According to HSE06 (partly with r2SCAN force constants) + T-matrix and Boltzmann transport, F_C in 4H-CSi (No. 186) (4H polytype, hexagonal (h) C site, neutral, 1 unpaired electron, F relaxed off the site, 1e20 defects/cm³, averaged over directions) (remark: the same calculation in r2SCAN missed its lab check; leaves out scattering by the defect's spin or reorientation; may not be converged in the phonon mesh; from a small supercell, whose images affect the defect strongly; rough, as a distortion around the defect is nearly unstable) has a reduction of the lattice thermal conductivity at 300 K of 67 % and an added thermal resistivity at 300 K of 4.2 m K/kW.
At the r2SCAN + T-matrix and Boltzmann transport level, Ir_Si in c-Si (q = +1, defect density 1×10²⁰ cm⁻³, without phonon-carrier scattering) (remark: this method missed its lab check on dopants that give free carriers) shows a reduction of the lattice thermal conductivity at 300 K of 65 % and an added thermal resistivity at 300 K of 11 m K/kW.
At the r2SCAN + T-matrix and Boltzmann transport level, Ge_Ga in zinc-blende GaP (No. 216) (q = +1, defect density 1×10²⁰ cm⁻³, without phonon-carrier scattering) (remark: this method missed its lab check on dopants that give free carriers; the defect's scattering is probably a little low) shows a reduction of the lattice thermal conductivity at 300 K of 7.5 % and an added thermal resistivity at 300 K of 0.78 m K/kW.
According to PBEsol (partly with r2SCAN force constants) + T-matrix and Boltzmann transport, B_Zr in monoclinic O2Zr (No. 14) (charge state -1, off-site B (interstitial–vacancy-like), free-carrier scattering neglected, defect concentration 1×10²⁰ cm⁻³, directionally averaged) (remark: the same calculation in r2SCAN missed its lab check on dopants that give free carriers; the defect's scattering is probably a little low; the host's anharmonic force constants fit less well than usual) has a reduction of the lattice thermal conductivity at 300 K of 22 % and an added thermal resistivity at 300 K of 26 m K/kW.
At the PBEsol (partly with r2SCAN force constants) + T-matrix and Boltzmann transport level, N_O in rutile GeO2 (No. 136) (charge q = 0, spin moment 1 μB, n_def = 1×10²⁰ cm⁻³, orientationally averaged) (remark: the same calculation in r2SCAN missed its lab check; leaves out scattering by the defect's spin or reorientation) shows a reduction of the lattice thermal conductivity at 300 K of 3.4 % and an added thermal resistivity at 300 K of 0.79 m K/kW.
According to HSE06 (partly with r2SCAN force constants) + T-matrix and Boltzmann transport, As_P in c-BP (charge state 0, 1×10²⁰ defects per cm³) (remark: the same calculation in r2SCAN missed its lab check) has a reduction of the lattice thermal conductivity at 300 K of 59 % and an added thermal resistivity at 300 K of 2.7 m K/kW.
At the PBEsol (partly with r2SCAN force constants) + T-matrix and Boltzmann transport level, Cd_C in cubic diamond (C) (q = -2, defect density 1×10²⁰ cm⁻³, without phonon-carrier scattering) (remark: the same calculation in r2SCAN missed its lab check on dopants that give free carriers; from a small supercell, whose images affect the defect strongly) shows a reduction of the lattice thermal conductivity at 300 K of 80 % and an added thermal resistivity at 300 K of 1.7 m K/kW.
According to r2SCAN + T-matrix and Boltzmann transport, In_Ge in Ge-I (q = -1, defect density 1×10²⁰ cm⁻³, without phonon-carrier scattering) (remark: this method missed its lab check on dopants that give free carriers) has a reduction of the lattice thermal conductivity at 300 K of 28 % and an added thermal resistivity at 300 K of 6.4 m K/kW.
At the HSE06 (partly with r2SCAN force constants) + T-matrix and Boltzmann transport level, the Ge vacancy in zinc-blende GeSi (No. 216) (ordered cell, defect charge +2, defect density 1e20 cm⁻³, scattering by free carriers not included) (remark: the same calculation in r2SCAN missed its lab check on dopants that give free carriers; from a small supercell, whose images affect the defect strongly; the real, disordered material conducts heat much less well; a lower structure may have been missed; this charge state may not be the stable one; rough, as an atom is too loosely held to be harmonic) shows a reduction of the lattice thermal conductivity at 300 K of 83 % and an added thermal resistivity at 300 K of 37 m K/kW.
According to r2SCAN + T-matrix and Boltzmann transport, Ta_In in zinc-blende InP (charge q = 0, 2S = 2, n_def = 1×10²⁰ cm⁻³) (remark: this method missed its lab check; leaves out scattering by the defect's spin or reorientation) has a reduction of the lattice thermal conductivity at 300 K of 36 % and an added thermal resistivity at 300 K of 8.9 m K/kW.
According to PBEsol (partly with r2SCAN force constants) + T-matrix and Boltzmann transport, Sb_In in bixbyite In2O3 (No. 206) (In position of site symmetry S6, defect charge +2, defect density 1E20/cm³, electron-phonon scattering not included) (remark: the same calculation in r2SCAN missed its lab check on dopants that give free carriers; the defect's scattering is probably a little low) has a reduction of the lattice thermal conductivity at 300 K of 4.5 % and an added thermal resistivity at 300 K of 3.7 m K/kW.
According to HSE06 (partly with r2SCAN force constants) + T-matrix and Boltzmann transport, P_As in zinc-blende AlAs (No. 216) (charge state 0, 1×10²⁰ defects per cm³) (remark: the same calculation in r2SCAN missed its lab check) has a reduction of the lattice thermal conductivity at 300 K of 36 % and an added thermal resistivity at 300 K of 5.6 m K/kW.
At the r2SCAN + T-matrix and Boltzmann transport level, C_O in MgO (No. 225) (q = -2, defect density 1×10²⁰ cm⁻³, without phonon-carrier scattering) (remark: this method missed its lab check on dopants that give free carriers; the defect's scattering is probably a little low) shows a reduction of the lattice thermal conductivity at 300 K of 15 % and an added thermal resistivity at 300 K of 3.2 m K/kW.
According to PBEsol (partly with r2SCAN force constants) + T-matrix and Boltzmann transport, Ti on Ga's site in zinc-blende GaAs (F-43m) (charge +1, no free-carrier scattering, 1e20 defects/cm³) (remark: the same calculation in r2SCAN missed its lab check on dopants that give free carriers; the defect's scattering is probably a little low; from a small supercell, whose images affect the defect strongly) has a reduction of the lattice thermal conductivity at 300 K of 39 % and an added thermal resistivity at 300 K of 18 m K/kW.
At the r2SCAN + T-matrix and Boltzmann transport level, W_B in cubic AsB (No. 216) (q = -1, W relaxed into a vacancy–W_i-like complex, phonon–electron scattering omitted, n_def = 1 × 10^20 cm^-3) (remark: this method missed its lab check on dopants that give free carriers; rough, as its electronic state depends on the k-points) shows a reduction of the lattice thermal conductivity at 300 K of 95 % and an added thermal resistivity at 300 K of 14 m K/kW.
At the PBEsol (partly with r2SCAN force constants) + T-matrix and Boltzmann transport level, H_N in wurtzite InN (No. 186) (q = +2, defect density 1×10²⁰ cm⁻³, without phonon-carrier scattering, orientational average) (remark: the same calculation in r2SCAN missed its lab check on dopants that give free carriers; the defect's scattering is probably a little low; the host's gap nearly or wholly closes in this functional; rough, as an atom is too loosely held to be harmonic) shows a reduction of the lattice thermal conductivity at 300 K of 65 % and an added thermal resistivity at 300 K of 17 m K/kW.
At the r2SCAN + T-matrix and Boltzmann transport level, Sb on Be's site in wurtzite BeO (P63mc) (charge +1, no free-carrier scattering, 1e20 defects/cm³, averaged over directions) (remark: this method missed its lab check on dopants that give free carriers; the defect's scattering is probably a little low) shows a reduction of the lattice thermal conductivity at 300 K of 70 % and an added thermal resistivity at 300 K of 6.6 m K/kW.
At the r2SCAN + T-matrix and Boltzmann transport level, W_Ga in GaInO4Zn (No. 160) (ordered cell, q = +3, no phonon-electron scattering, n_def = 1e20 cm⁻³, isotropic average) (remark: this method missed its lab check on dopants that give free carriers; the defect's scattering is probably a little low; the real, disordered material conducts heat much less well; probably a little high, from the phonon mesh) shows a reduction of the lattice thermal conductivity at 300 K of 29 % and an added thermal resistivity at 300 K of 16 m K/kW.
At the PBEsol (partly with r2SCAN force constants) + T-matrix and Boltzmann transport level, P_Si in β-N4Si3 (q = +1, defect density 1×10²⁰ cm⁻³, without phonon-carrier scattering, orientational average) (remark: the same calculation in r2SCAN missed its lab check on dopants that give free carriers; the defect's scattering is probably a little low; this method makes the pure crystal's conductivity far too high; a defect's relative effect may be much too large) shows a reduction of the lattice thermal conductivity at 300 K of 8.1 %.
According to r2SCAN + T-matrix and Boltzmann transport, Gd_Al in w-AlN (uncharged defects at 1E20/cm3, mean over crystal directions) (remark: this method missed its lab check) has a reduction of the lattice thermal conductivity at 300 K of 67 % and an added thermal resistivity at 300 K of 5.9 m K/kW.
At the PBEsol (partly with r2SCAN force constants) + T-matrix and Boltzmann transport level, Al_Ga in monoclinic Ga2O3 (tetrahedrally coordinated Ga site, neutral charge state, defect density 1×10^20 cm^-3, orientational average) (remark: the same calculation in r2SCAN missed its lab check; probably a little high, from the phonon mesh) shows a reduction of the lattice thermal conductivity at 300 K of 4.2 % and an added thermal resistivity at 300 K of 2.6 m K/kW.
At the PBEsol (partly with r2SCAN force constants) + T-matrix and Boltzmann transport level, Y_Al in corundum (Al2O3) (uncharged defects at 1E20/cm3, mean over crystal directions) (remark: the same calculation in r2SCAN missed its lab check) shows a reduction of the lattice thermal conductivity at 300 K of 28 % and an added thermal resistivity at 300 K of 11 m K/kW.
At the PBEsol (partly with r2SCAN force constants) + T-matrix and Boltzmann transport level, Mo on Sn's site in rutile SnO2 (P42/mnm) (charge +2, no free-carrier scattering, 1e20 defects/cm³, averaged over directions) (remark: the same calculation in r2SCAN missed its lab check on dopants that give free carriers; the defect's scattering is probably a little low; the change in the bonds probably reaches beyond the atoms calculated) shows a reduction of the lattice thermal conductivity at 300 K of 29 % and an added thermal resistivity at 300 K of 10 m K/kW.
According to HSE06 (partly with r2SCAN force constants) + T-matrix and Boltzmann transport, Ir_Ga in wurtzite GaN (No. 186) (q = +2, defect density 1×10²⁰ cm⁻³, without phonon-carrier scattering, orientational average) (remark: the same calculation in r2SCAN missed its lab check on dopants that give free carriers; the defect's scattering is probably a little low; from a small supercell, whose images affect the defect strongly) has a reduction of the lattice thermal conductivity at 300 K of 63 % and an added thermal resistivity at 300 K of 7.3 m K/kW.
At the r2SCAN + T-matrix and Boltzmann transport level, Cr_B in zinc-blende BN (defect charge +1, spin moment 2 μB, concentration 1·10²⁰ cm⁻³, neglecting scattering by free electrons and holes) (remark: this method missed its lab check on dopants that give free carriers; the defect's scattering is probably a little low; leaves out scattering by the defect's spin or reorientation) shows a reduction of the lattice thermal conductivity at 300 K of 56 % and an added thermal resistivity at 300 K of 1.6 m K/kW.